Q: What does r2SCAN (on a learned potential's structures, which DFT didn't relax again where its forces were small, with any size correction from that potential's own relaxations) give for pyrochlore yttrium dititanate [Fd3̄m]?
A: The activation barrier for oxygen vacancy migration in three dimensions is 0.31 eV.